First-principles data

With r²SCAN, we obtain for Sm2NiAs2 (P63/mmc) (remark: 4f moments left out) a net magnetic moment μ of 0.00 μB per atom.
With r²SCAN, we obtain for PaVO5 (C2/c) a net magnetic moment μ of 0.00 μB per atom.
Calculations on Li2Pr2Cu15 (R-3m) with r²SCAN (remark: 4f moments left out) yield a net magnetic moment μ of 0.00 μB per atom.
Calculations on Sc2RuCu (P4/mmm) with r²SCAN yield a net magnetic moment μ of 0.00 μB per atom.
Calculations on β-GaO(OH) (Pmn21) with r²SCAN yield a net magnetic moment μ of 0.00 μB per atom.
Calculations on Mn2VO5 (C2/c) with r2SCAN+U yield a net magnetic moment μ of 0.00 μB per atom.
Calculations on KCuTe (P63/mmc) with r2SCAN+rVV10 yield a net magnetic moment μ of 0.00 μB per atom.
With r2SCAN+rVV10, we obtain for CaB2C6 (P6/mmm) a net magnetic moment μ of 0.00 μB per atom.
With HSE06, we obtain for InGeSe3 (P-31m) a net magnetic moment μ of 0.00 μB per atom.
Calculations on Ca2TiWO6 (P21/c) with r2SCAN+U yield a net magnetic moment μ of 0.00 μB per atom.
Calculations on Tl3NbSe4 (I-43m) with HSEsol yield a net magnetic moment μ of 0.00 μB per atom.
Calculations on Na6TeO6 (P21/c) with r²SCAN yield a net magnetic moment μ of 0.00 μB per atom.